Simulation summary

H2S on the TiN(111) surface with a full monolayer of F substituting for the next N layer, coverage 1.08 per nm², intact by r²SCAN+rVV10 (remark: an idealized termination) -> shortest non-bonded adsorbate S to surface F distance 3.08 Å, maximum change in S–H bond length upon adsorption 0.001 Å